First-principles data

hexagonal WS2 (2H, P63/mmc) with 6.25% As occupancy of the S site (2.3×10²¹ As atoms/cm³) (bulk layered crystal, periodic array of neutral dopants, at the undoped r2SCAN+rVV10 lattice, site symmetry 3m) was studied in r²SCAN+rVV10 (remark: not checked against measurements), where its average first-shell distance around arsenic equals 2.535 Å, its As offset from the regular lattice position equals 0.19 Å and its mean NN distance dNN of the replaced atom (undoped host) equals 2.409 Å.
Within DFT-r2SCAN, P-4m2 Si3Ge with 7.5×10²⁰ As atoms/cm³ occupying 6.25% of the Ge positions (ordered alloy at its undoped r2SCAN lattice constants, regularly spaced neutral dopants with local -42m symmetry) (remark: not checked against measurements) is found to have an average first-shell distance around arsenic of 2.430 Å, an As offset from the regular lattice position of 0.00 Å and a mean NN distance dNN of the replaced atom (undoped host) of 2.396 Å.
4H-SiC:As (P63mc, [As] = 1.0×10²¹ cm⁻³, 2.08% of C sites) (periodic array of neutral dopants, site beside 4 Si (hexagonal), at the undoped r2SCAN lattice, site symmetry 3m) was studied in DFT-r2SCAN (remark: not checked against measurements; another form is close in energy, and other methods may prefer it), where its average first-shell distance around arsenic equals 2.200 Å, its shortest distance from As to an atom in its first coordination shell equals 2.198 Å, its length of the longest bond between arsenic and its nearest neighbours equals 2.208 Å, its As offset from the regular lattice position equals 0.00 Å, its mean NN distance dNN of the replaced atom (undoped host) equals 1.886 Å and its mean Δa/a0 (free cell) equals 0.521 %.
hexagonal SiC (4H, P6₃mc) containing 7.6×10²⁰ As atoms/cm³ in place of 1.56% of the Si atoms (periodic array of neutral dopants, site beside 4 C (quasi-cubic), at the undoped r2SCAN lattice, site symmetry 3m) was studied in DFT-r2SCAN (remark: not checked against measurements; another form is close in energy, and other methods may prefer it), where its average first-shell distance around arsenic equals 1.930 Å, its shortest distance from As to an atom in its first coordination shell equals 1.929 Å, its length of the longest bond between arsenic and its nearest neighbours equals 1.932 Å, its As offset from the regular lattice position equals 0.01 Å, its mean NN distance dNN of the replaced atom (undoped host) equals 1.885 Å and its mean Δa/a0 (free cell) equals 0.072 %.
Si (Fd-3m) with As on 1.85% of the Si sites (9.2×10²⁰ cm⁻³) (periodic array of neutral dopants, at the undoped r2SCAN lattice, site symmetry -43m) was studied in DFT-r2SCAN (remark: not checked against measurements), where its average first-shell distance around arsenic equals 2.430 Å, its As offset from the regular lattice position equals 0.00 Å and its mean NN distance dNN of the replaced atom (undoped host) equals 2.357 Å.